Formula & Symmetry & Case & Method & Remark & Mass-weighted atomic displacement between the relaxed +2 and +1 charge states [amu^½ Å] & Largest atomic displacement between the +2 and +1 charge states [Å] \\
\hline
diamond cubic Si & Fd$\bar{3}$m, #227 & Bi–F defect pair (Bi$_{Si}$–F$_{i}$), overall spin moment 0 μB when the defect charge is +2, 1 μB when it is +1 & HSE06 & one charge is never the lowest (negative U); the pair isn't bound at some charges & 1.85 & 0.22 \\